Simulation summary

N on O's site near the interface of amorphous SiO2 on amorphous InGaZnO4 (model 2) (3.5 Å into the amorphous InGaZnO4 from interface 2) was studied in HISS (remark: one site in one model; shallow levels aren't counted; includes a wider rearrangement of the stack; a more oxidized form may be more stable; a charge that is stable in HSE06 wasn't tried in r2SCAN; its depth differs with its charge), where its equilibrium trap charge state with E_F at E_v of a-InGaZnO4 equals 5 e and its stable charge q with the Fermi energy at the amorphous InGaZnO4 conduction-band edge equals -1 e.

the reaction Zn(C2H5)2* → Zn(C2H5)* + C2H5* on Ir(111) precovered with 3.1 acac per nm² (1.61 nm² cell, acac: acetylacetonate) was studied in RPBE//rev-vdW-DF2 (remark: the layer has a lower arrangement that the search missed; the layer rearranges into a higher form than its reference, and a lower one may exist; the search may have missed a lower arrangement of the layer; getting through the layer probably has a higher barrier), where its transition-state energy relative to the gas-phase reactant equals 2.41 eV.

The reaction Al-O + H2 → Al-H + H-O of one molecule with one Al-O bond in a-Al2SiO5 (arithmetic mean across 3 typical bonds) was studied in r²SCAN+rVV10 (remark: barely checked against measurements; a learned potential made the glass; probably about 0.2 eV too low, to judge by coupled cluster on molecules; the search is unsure in glasses with a metal; many such bonds gave no path; at some sites the attacked bond doesn't fully break; at some sites a higher saddle may lie on the way), where its transition-state energy relative to the gas-phase molecule and pristine glass equals 2.62 eV.

Cd-doped AlSb (F-43m, 5.4×10²⁰ cm⁻³, 3.12% of Al sites substituted) (regular array of uncharged dopant atoms, r2SCAN+rVV10-optimized cell of the undoped host, spin-orbit effects omitted) was studied in r2SCAN meta-GGA (remark: not checked against measurements), where its CBM-referenced L-valley energy of the dopant-free host equals 0.229 eV, its change with doping in the height of the L valley above the conduction band edge equals -0.002 eV, its energy separation of the Γ valley from the lowest conduction band minimum in the undoped crystal equals 0.626 eV and its doping shift ΔE_Γ − ΔE_c of the CB valley at Γ relative to the band edge equals 0.013 eV.

Within ωB97M-V//r²SCAN+rVV10, the reaction Zr(CH3)2* + 2 F* → Zr vacancy + ZrF2(CH3)2(g) at a top Zr atom (originally bonded to 6 F; already out on the surface, 6.4 Å from its lattice site) on fluorinated m-ZrO2(-111) with 18.0 F/nm² (1.33 nm² cell of a rebuilt version of the surface) (remark: not checked against measurements; includes a rearrangement of the surface; the surface has many rebuilt forms, and lower ones may exist; the surface is metastable, as it has a lower form) is found to have an energy change on desorption of the etch product of 2.26 eV.

Within r²SCAN ΔSCF on r²SCAN+rVV10 geometries, a surface Co atom (bonded to H and 9 Co; level with the adsorbate-free surface's top heavy atom; one of 2 alike) beside the adsorbed product of the step OMe* → H2C=O* + H* (earlier: OMe is adsorbed alone) on bare Co(0001) (coverage 1.19 per nm²) (remark: its calibration, in a metal, may not carry over; the product may have lower forms; about the mean of a spin-split line) is found to have a BE(Co 2p3/2) relative to the Fermi edge with single-line experimental calibration of 778.33 eV.

a single Ag adatom on β-Si3N4(10-10) with 4.5 NH2 and 4.5 NH per nm² (no chemical reaction with the support) was studied in r²SCAN+rVV10 (remark: this method missed its lab check), where its energy required to remove the adatom from the surface to vacuum as a free atom equals 0.72 eV.

A scandium substitutional on hafnium next to a scandium substitutional on hafnium in monoclinic HfO2 (space group P21/c) (charge -1, spin 1/2, about C1 symmetry, nucleus: O with 2 Hf at 2.01 to 2.03 Å and 1 Sc at 2.15 Å, 2.77 Å from the atom with the most spin) was studied in r²SCAN on HSE06 geometries (remark: this charge is never the stable one; in a test radical the isotropic part was over 25% off the all-electron value), where its ¹⁷O isotropic hyperfine coupling constant equals -4.74 MHz and its ¹⁷O dipolar hyperfine coupling T (A∥ = a_iso + 2T) equals -5.82 MHz.

SiClF* dissociation to SiF* and Cl* on Mo/Si-terminated t-MoSi2(110) was studied in rev-vdW-DF2 (remark: this method missed its lab check), where its activation barrier relative to the adsorbed reactant equals 0.16 eV.

Within r2SCAN meta-GGA, rock salt AlN with Zn on 12.5% of the cation sites and Ge on 12.5% of the cation sites (stress-free, one quasi-random Al36Zn6Ge6N48 cell) (remark: not checked against measurements) is found to have a lattice parameter a of 4.093 Å.

An O atom (neighbours Ga at 1.83 Å (which has 4 O), Ga at 1.87 Å (4 O), In at 2.00 Å (5 O)) in non-crystalline In–Ga–Zn oxide with [In]:[Ga]:[Zn] = 2:3:1 (defect-free, melt-quenched sample 4, broadened by 1 eV, energy scale aligned to the experimental peak of ZnO) was studied in LAK with a full core hole on r²SCAN geometries (remark: not checked against measurements; a learned potential made the glass), where its absolute height of the 1st of 4 peaks in the oxygen K-edge absorption spectrum equals 1.16 Mb, its O K-edge absorption cross section at the 2nd of 4 peaks equals 1.15 Mb, its O K-edge XANES peak cross-section (peak 3 of 4) equals 0.56 Mb and its oxygen K-edge X-ray absorption cross section at peak 4 of 4 equals 0.43 Mb.

Within r2SCAN meta-GGA, monoclinic ZrO2 (P21/c) with uncompensated O vacancies on 1.56% of O sites (Zr32O63 supercell in its lowest-energy orientation, clamped to the 0% biaxially strained (111) plane of the polar phase) (remark: not checked against measurements; the monoclinic phase is strongly distorted) is found to have a relative energy with respect to the ferroelectric Pca2_1 film of 32.2 meV per formula unit.

Within RPBE//rev-vdW-DF2, iodine transfer from cyclo[C(CH3)CH(SiI2)CHCHCH]* to the Sc/Si-terminated ScSi(010) surface (forming cyclo[C(CH3)CH(SiI)CHCHCH]* + I*, axes c < a < b) is found to have an activation barrier relative to the adsorbed reactant of 0.17 eV.

Within rev-vdW-DF2//r²SCAN+rVV10, the reaction Sn* + 4 F* + 4 HBr(g) → Sn vacancy + SnBr4(g) + 4 HF(g) at a top Sn atom (originally bonded to 6 F) on SnF4(001) (surface area of 1.65 nm² per cell) (remark: r2SCAN+rVV10 missed its lab check on which materials etch) is found to have an overall ΔE per removed atom of 1.10 eV.

rock salt AlN with In on 16.7% of the cation sites and Gd on 16.7% of the cation sites (stress-free, one quasi-random Al32In8Gd8N48 cell) was studied in r²SCAN+rVV10, where its mean net Bader charge of Al equals 2.50 e, its mean net Bader charge of Gd equals 1.91 e, its mean net Bader charge of In equals 1.61 e and its mean net Bader charge of N equals -2.25 e.

A boron substitutional on selenium in ZnSe (-1 charge state with 2 unpaired e⁻, excluding scattering by free carriers) was studied in r²SCAN + T-matrix and Boltzmann transport (remark: this method missed its lab check on dopants that give free carriers; the defect's scattering is probably a little low; leaves out scattering by the defect's spin or reorientation), where its lattice contribution to the thermal conductivity at 300 K with 1 × 10¹⁷ defects per cm³ equals 18.2 W/(m K), its lattice thermal conductivity at 300 K for a defect concentration of 1 × 10¹⁸ cm⁻³ equals 18.1 W/(m K), its κ_L at 300 K with 1 × 10¹⁹ defects/cm³ equals 17.6 W/(m K), its lattice heat conductivity for 1 × 10²⁰ defects per cubic centimetre at 300 K equals 14.1 W/(m K) and its lattice thermal conductivity κ_L (300 K, 1e21 defects/cm³) equals 7.26 W/(m K).